Simulation summary

HSE06 on r²SCAN+rVV10 geometries gives a freestanding HfO$_2$ membrane with (100) faces and 6 cation layers, derived from the monoclinic P21/c polymorph (after adsorption of 1 NH$_3$ per 27 Å² on each of the two surfaces) (remark: not checked against measurements; sensitive to the arrangement of H; the k-mesh can miss a band edge) an electron affinity (from the bulk band edge, mean of both faces) of 0.91 eV.
HSE06 on r²SCAN+rVV10 geometries predicts that an unsupported (100) nanosheet comprising 6 cationic layers of orthorhombic Pbcn-Hf$_{0.5}$Zr$_{0.5}$O$_2$ (indexed on a 4.9 × 5.7 × 5.2 Å cell, Hf and Zr in alternate planes, in-plane lattice relaxed, with areas as cut, bare) (remark: not checked against measurements; the k-mesh can miss a band edge) has an electron affinity (from the bulk band edge, mean of both faces) of 2.61 eV.
one-shot HSE06 on r²SCAN+rVV10 orbitals and geometries gives a free-standing (110) film of 4 cation layers cut from rutile (P42/mnm) TiO2 (in-plane lattice relaxed, with areas as cut, bare) (remark: not checked against measurements; one-shot gaps come out too wide in this compound; the k-mesh can miss a band edge) an electron affinity (mean of both faces) of 4.34 eV and a calculated band gap (counting any surface states) of 4.11 eV.
one-shot HSE06 on r²SCAN+rVV10 orbitals and geometries predicts that a free-standing (001) film of 6 cation layers cut from tetragonal (P42/nmc) ZrO2 (indexed on a 3.6 × 3.6 × 5.2 Å cell, bare) (remark: not checked against measurements; the k-mesh can miss a band edge) has an electron affinity (from the bulk band edge, mean of both faces) of 3.04 eV.
r²SCAN+rVV10 gives a (10$\bar{1}$0) slab in vacuum with 6 cation layers cleaved from bulk wurtzite ZnO (space group P6_3mc) (2×1 surface unit cell, area 34 Å², HF adsorbed on both sides, 3 on each) (remark: not checked against measurements; sensitive to the arrangement of H; the k-mesh can miss a band edge) an electron affinity (from the bulk band edge, mean of both faces) of 5.22 eV.
r²SCAN+rVV10 predicts that an unsupported ultrathin film of rutile-phase SnO$_2$ (P42/mnm) consisting of 4 cation planes parallel to (110) (without adsorbed species) (remark: not checked against measurements; the k-mesh can miss a band edge) has an electron affinity (from the bulk band edge, mean of both faces) of 6.54 eV.
r²SCAN+rVV10 gives a freestanding (100)-oriented film of θ-phase Al$_2$O$_3$ (C2/m, 6 cation layers thick) (11.8 × 2.9 × 5.6 Å cell setting, 2×1 lateral supercell, uptake of 2 HF per 33 Å² of each surface) (remark: not checked against measurements; sensitive to the arrangement of H; the k-mesh can miss a band edge) an electron affinity (from the bulk band edge, mean of both faces) of 1.53 eV.
one-shot HSE06 on r²SCAN+rVV10 orbitals and geometries gives a β-Ga$_2$O$_3$($\bar{2}$01) slab in vacuum (6 cation layers, bulk space group C2/m) (indexed on a 12.2 × 3.0 × 5.8 Å cell, 2×1 cell, with 2 × (O replaced by NH) on each face per 45 Å² cell) (remark: not checked against measurements; sensitive to the arrangement of H; the k-mesh can miss a band edge) an electron affinity (from the bulk band edge, mean of both faces) of 3.71 eV.